Calculated properties

orthorhombic MgZn₅Se₆ (magnesium zinc selenide) [Pmm2, no. 25] by PET-OMAD-S (machine-learned potential) -> average volume per atom 23.0 A^3/atom